BaCa₂Zn₃Si₃ (P6̄m2) | r2SCAN | density: 3.98 g/cm³ | energy relative to the most stable decomposition products: 35 meV atom⁻¹ | cohesive energy Ec: 3.21 eV/atom | density of states at the Fermi energy: 0.43 per eV per atom
CoBeSi (P4/nmm), NSP calculation | r2SCAN | density: 4.85 g/cm³ | cohesive energy Ec: 4.60 eV/atom | density of states at the Fermi energy: 0.309 per eV per atom
gallium(I) iodide (Fm3̄m) | r2SCAN | density: 4.59 g/cm³ | cohesive energy Ec: 2.34 eV/atom
CeAu₆Sb (Fm3̄m) | r2SCAN | density: 14.51 g/cm³ | energy relative to the most stable decomposition products: 293 meV atom⁻¹ | cohesive energy Ec: 3.50 eV/atom | density of states at the Fermi energy: 0.91 per eV per atom
LuAuGe (P6₃mc) | r2SCAN | density: 11.69 g/cm³ | energy relative to the most stable decomposition products: 52 meV atom⁻¹ | cohesive energy Ec: 4.65 eV/atom | density of states at the Fermi energy: 0.071 per eV per atom
nickel cobalt oxide (Imma) | PBE | density: 5.98 g/cm³ | energy relative to the most stable decomposition products: 163 meV atom⁻¹ | cohesive energy Ec: 4.72 eV/atom | density of states at the Fermi energy: 0.34 per eV per atom; vs experiment: NiCo2O4 (spinel, Fd-3m): density = 6.015 g/cm³ (X-ray density)
cobalt(IV) oxide (Pnma) | r2SCAN+rVV10 | density: 5.62 g/cm³ | cohesive energy Ec: 4.72 eV/atom | density of states at the Fermi energy: 0.076 per eV per atom
Th₂ReTe (P6₃/mmc) | PBE | density: 10.86 g/cm³ | energy relative to the most stable decomposition products: 142 meV atom⁻¹ | cohesive energy Ec: 6.14 eV/atom | density of states at the Fermi energy: 0.67 per eV per atom
dicobalt boride (I4/mcm) | r2SCAN | density: 8.28 g/cm³ | energy relative to the most stable decomposition products: 9 meV atom⁻¹ | cohesive energy Ec: 5.40 eV/atom | density of states at the Fermi energy: 0.41 per eV per atom; vs experiment: density = 8.048 g/cm³ (X-ray)
Zr₂Ti₂Al₃ (P6/mmm), NSP calculation | r2SCAN | density: 4.70 g/cm³ | cohesive energy Ec: 4.88 eV/atom | density of states at the Fermi energy: 0.479 per eV per atom
PaRh₆GaAs₃ (P6̄m2) | r2SCAN | density: 11.10 g/cm³ | cohesive energy Ec: 5.28 eV/atom | density of states at the Fermi energy: 0.489 per eV per atom
Lu₂FeP₂ (Pn3̄m) | PBE | density: 8.02 g/cm³ | energy relative to the most stable decomposition products: 498 meV atom⁻¹ | cohesive energy Ec: 4.81 eV/atom | density of states at the Fermi energy: 0.38 per eV per atom
ZrSi4C5 (R3m) | PBE | density: 3.89 g/cm³ | energy relative to the most stable decomposition products: 222 meV atom⁻¹ | cohesive energy Ec: 6.49 eV/atom
ScNiIn₂ (Cmcm), NSP calculation | r2SCAN | density: 7.30 g/cm³ | cohesive energy Ec: 3.82 eV/atom | density of states at the Fermi energy: 0.41 per eV per atom
Mn₄Se₃S (R3m) | PBE | density: 4.17 g/cm³ | energy relative to the most stable decomposition products: -29 meV atom⁻¹ | cohesive energy Ec: 3.83 eV/atom
HfTaCo₄ (P4/mmm), NSP calculation | r2SCAN | density: 12.48 g/cm³ | cohesive energy Ec: 5.36 eV/atom | density of states at the Fermi energy: 1.91 per eV per atom